DFT results

Q: What does SCAN+rVV10 give for the (010) surface of YbPtGe in Pnma (6.5 Å film)?
A: The density of states N(E) averaged over approximately EF ± 0.2 eV is 0.769 states/eV per atom.

Task: estimate the PET-OMat-S (machine-learned potential) result for Al8Ru3Co3Pt2 in I4/mmm, tetragonal.
Answer: formation energy -0.74 eV per atom

Q: What does r²SCAN+D3(BJ) give for an ultrathin sheet of ReWS4 in P-1, triclinic (number of layers: 1)?
A: The calculated direct gap Eg,dir is 0.375 eV.

Task: estimate the WC result for GaIn6P6Sb in Cm, monoclinic.
Answer: calculated HOMO-LUMO gap 0.000 eV

Q: What does r2SCAN give for a neutral Cs vacancy in GaCsSe2 in C2/c, monoclinic (32-atom supercell, referenced to the pure elements)?
A: The formation energy E_f is 3.99 eV.

Task: estimate the r2SCAN result for Ta substituting for Hf in C15 HfFe2 in Fd-3m (6.25% Ta).
Answer: density of states N(E) averaged over approximately EF ± 0.4 eV 0.478 states/eV per atom, spin polarization P close to the Fermi level -0.73 %, total spin moment per cell 59.2 μB and maximum atom-resolved spin moment 2.465 μB

Q: What does r²SCAN+D3(BJ)-ATM give for Zr at the Pt position (site 2 of 2) in D022 Pt3V (1-in-27 replacement)?
A: The density of states N(E) averaged over approximately EF ± 0.4 eV is 0.771 states/eV per atom, the spin polarization P close to the Fermi level is 41.55 %, the total spin moment per cell is 10.67 μB and the maximum atom-resolved spin moment is 1.548 μB.

Task: estimate the MS1 result for SnTa2HfSe8 in P2/m, monoclinic (remark: doubtful: it includes the strain energy of another functional's geometry).
Answer: formation energy -0.76 eV per atom

Task: estimate the SevenNet-0 (machine-learned potential) result for Bi2Mn2Ba in I4/mmm, tetragonal (remark: not the ground state).
Answer: volume per atom 28.8 Å^3/atom

Q: What does r2SCAN give for a neutral Al vacancy (next to 3 Co and 3 Cu) in Al2Cu3CoHf2 in P3m1, trigonal (32-atom supercell, referenced to the pure elements)?
A: The formation energy E_f is 3.51 eV.

Q: What does vdW-DF-C09 give for Se substituting for Ti in BaTiO3 in Amm2 (1 in 6) (remark: doubtful: it includes the strain energy of another functional's geometry)?
A: The substitutional energy is 8.84 eV.

Task: estimate the HSE06 result for the (0 1 0) face of VAu2BaSe4 in I222, orthorhombic (film 7.8 angstroms in thickness).
Answer: calculated energy band gap 1.76 eV

Task: estimate the PBEsol result for the (0 1 0) face of WTiO5 in Cm, monoclinic (film 3.8 angstroms in thickness).
Answer: surface energy σ 0.50 J/m²

Q: What does SevenNet-l3i5 (machine-learned potential) give for the (100) surface of Nb2PdSi2 in P4/mbm (12.8 Å film)?
A: The surface energy σ is 1.84 J/m².

Q: What does PET-OMAD-S (machine-learned potential) give for a neutral Ge vacancy (next to 1 Si and 3 Sn) in GeSiCSn in Pm, monoclinic (32-atom supercell, referenced to the pure elements)?
A: The formation energy E_f is -0.01 eV.

Q: What does r²SCAN+SOC give for an ultrathin sheet of SnZrS4 in Cm, monoclinic (number of layers: 2)?
A: The VBM depth below vacuum is 6.88 eV.